Calculated properties

gaseous CoCl2(NMe3), name: dichloro(trimethylamine)cobalt by binary-encounter-Bethe (BEB) theory on Hartree-Fock orbitals with an ωB97M-V threshold (remark: not checked against measurements) => total electron-impact ionization cross section at 10 eV 0.0163 Å², total electron-impact ionization cross section at 12 eV 0.314 Å², total electron-impact ionization cross section at 15 eV 2.17 Å²
aqueous conversion of [Zr(C6H4NO2)(OH)(H2O)5]²⁺ (dodecahedral, singlet, ligand bound by 1 carboxyl O and 1 ring N) to [Zr(C6H4NO2)(OH)(H2O)4]²⁺ (pentagonal bipyramidal, singlet, ligand bound by 1 carboxyl O and 1 ring N), balanced by liquid water; ligand, in any protonation state: picolinate by ωB97M-V/SMD//B3LYP-D4 with no outer waters (remark: not checked against measurements) => standard Gibbs energy change at 25 °C -9.2 kJ/mol
bare wurtzite ZnO(10-10), band of the symmetric Mo-O stretch of O bonded to Mo and three Zn (mixed with the Zn-O stretch of O bonded to Mo and three Zn; one mode per cell) at the reacting site after the step MoO2Cl2 → MoO2Cl* + Cl*, 1.3 nm² per periodic cell by GGA-PBEsol (remark: not checked against measurements; the product may have lower forms) => infrared intensity (per cell, field normal to the surface) 40 km/mol
gaseous Sc(OAc)3, name: tris(acetato)scandium by binary-encounter-Bethe (BEB) theory on G0W0 levels//ωB97X-D3(BJ) (remark: not checked against measurements) => peak total electron-impact ionization cross section 26.3 Å², electron energy at the peak of the ionization cross section 88 eV